Simulation summary

Re₂RuN in P-6m2, No. 187
functional: DFT (r2SCAN)
shear modulus μ: 205 GPa
Young's modulus (Y): 526 GPa

TlCrTeO₆ in P-31c, No. 163
functional: DFT (r2SCAN)
shear modulus μ: 64 GPa
Young's modulus (Y): 168 GPa

LiPaO₃ in Cmcm, No. 63
functional: r²SCAN+rVV10
shear modulus μ: 69 GPa
Young's modulus (Y): 178 GPa

Ba₃HgNb₂O₉ in P-3m1, No. 164
functional: DFT (r2SCAN)
shear modulus μ: 41 GPa
Young's modulus (Y): 113 GPa

Ba₅Ta₄O₁₅ in P-3m1, No. 164
functional: DFT (r2SCAN)
shear modulus μ: 67 GPa
Young's modulus (Y): 172 GPa

RhAuPb₂ in P-3m1, No. 164
functional: DFT (r2SCAN)
shear modulus μ: 26 GPa
Young's modulus (Y): 72 GPa

Sc4Sn3O12 in P-1
functional: DFT (r2SCAN)
shear modulus μ: 84 GPa
Young's modulus (Y): 219 GPa

Rh₃Au₂Al₄ in I4/mmm, No. 139
functional: DFT (r2SCAN)
shear modulus μ: 61 GPa
Young's modulus (Y): 165 GPa

Ga₂Mo₆N₉ in P-62m, No. 189
functional: DFT (r2SCAN)
shear modulus μ: 83 GPa
Young's modulus (Y): 214 GPa

K₃V(O₂)₄ in I-42m, No. 121
functional: DFT (r2SCAN)
shear modulus μ: 20 GPa
Young's modulus (Y): 51 GPa

FeNi2Si3 in P-3m1
functional: DFT (r2SCAN)
shear modulus μ: 33 GPa
Young's modulus (Y): 94 GPa

Nd2CuGa3 in P6/mmm
functional: DFT (r2SCAN)
shear modulus μ: 41 GPa
Young's modulus (Y): 104 GPa

Ti₁₂GeW₂O₃₂ in C2, No. 5
functional: r²SCAN+rVV10
shear modulus μ: 89 GPa
Young's modulus (Y): 232 GPa

Ti₅IrO₁₂ in I4₁md, No. 109
functional: r²SCAN+U
shear modulus μ: 99 GPa
Young's modulus (Y): 260 GPa

Sr₂ScAlO₅ in Ima2, No. 46
functional: DFT (r2SCAN)
shear modulus μ: 70 GPa
Young's modulus (Y): 176 GPa

TaGeAs in Pnma, No. 62
functional: DFT (r2SCAN)
shear modulus μ: 103 GPa
Young's modulus (Y): 252 GPa

LiCoNi in P-3m1, No. 164
functional: DFT (r2SCAN)
shear modulus μ: 27 GPa
Young's modulus (Y): 73 GPa

Cm₂MoO₆ in C2/c, No. 15
functional: r²SCAN+U
shear modulus μ: 50 GPa
Young's modulus (Y): 130 GPa

Zr₂O₃Te in P4/nmm, No. 129
functional: r²SCAN+rVV10
shear modulus μ: 54 GPa
Young's modulus (Y): 134 GPa

ScVGe in P4/nmm, No. 129
functional: DFT (r2SCAN)
shear modulus μ: 51 GPa
Young's modulus (Y): 135 GPa

Au₅RuSb₅BrF₃₆ in P-1, No. 2
functional: r²SCAN+rVV10
shear modulus μ: 8 GPa
Young's modulus (Y): 21 GPa

Sr₂CuO₂I₂ in I4/mmm, No. 139
functional: r²SCAN+U+rVV10
shear modulus μ: 25 GPa
Young's modulus (Y): 61 GPa

TiTaW₂C₄ in P-3m1, No. 164
functional: DFT (r2SCAN)
shear modulus μ: 195 GPa
Young's modulus (Y): 492 GPa

Zn₃BeO₄ in Pmn2₁, No. 31
functional: DFT (r2SCAN)
shear modulus μ: 60 GPa
Young's modulus (Y): 162 GPa

La₂AlRhO₆ in Pmc2₁, No. 26
functional: DFT (r2SCAN)
shear modulus μ: 92 GPa
Young's modulus (Y): 238 GPa

Ni₅MnO₆ in C2/m, No. 12
functional: r²SCAN+U
shear modulus μ: 100 GPa
Young's modulus (Y): 256 GPa

RbSnCl₃ in Pnma, No. 62
functional: DFT (PBEsol)
shear modulus μ: 8 GPa
Young's modulus (Y): 22 GPa

Sc2HfTiOs4 in I4/mmm
functional: DFT (r2SCAN)
shear modulus μ: 104 GPa
Young's modulus (Y): 268 GPa

Al₄Nb₃O₁₄ in P-1, No. 2
functional: DFT (r2SCAN)
shear modulus μ: 94 GPa
Young's modulus (Y): 241 GPa

TiWO₅ in C2/m, No. 12
functional: r²SCAN+U
shear modulus μ: 58 GPa
Young's modulus (Y): 155 GPa

PbCl₄ in C2/c, No. 15
functional: r²SCAN+rVV10
shear modulus μ: 6 GPa
Young's modulus (Y): 14 GPa

Ba₂Ta₂O₇ in Fd-3m, No. 227
functional: DFT (r2SCAN)
shear modulus μ: 94 GPa
Young's modulus (Y): 238 GPa